When CuPd2Pt2 (Cmcm, orthorhombic) is calculated with DFT (r2SCAN), the density is 15.40 g/cm³, the mean distance to the nearest neighbour is 2.673 Å, the lattice constant a is 3.885 Å, the lattice constant b is 18.89 Å, the lattice constant c is 3.916 Å and the mean distance from the Pt site to its 12 nearest neighbours is 2.746 Å.

We ran DFT (r2SCAN) on Nb3MoAl2B2 (P3m1) and found that its density is 6.285 g/cm³, its mean distance to the nearest neighbour is 2.361 Å, its lattice constant a is 3.155 Å, its lattice constant c is 13.79 Å and its mean distance from the Mo site to its 3 nearest neighbours is 2.159 Å.